DFT results

- Cs2HgPb (No. 63): r²SCAN average volume per atom 48.0 A^3/atom
- BaAg4O3 (No. 123): r²SCAN average volume per atom 16.4 A^3/atom
- Ag2TeO3(001) surface (No. 14): r²SCAN surface energy γ 0.27 J/m2
- Ge3Te2Se(10-12) surface (No. 164): r²SCAN+rVV10 ionization potential (IP) 4.39 eV